Simulation summary

r2SCAN predicts that Ag solute at the (21-31) twin boundary in hexagonal close-packed Ru (substitutional at the most compressed Ru site, one solute per 0.93 nm²) (remark: this method missed its lab check) has a segregation energy from a substitutional site in bulk Ru (negative if bound) of -0.15 eV.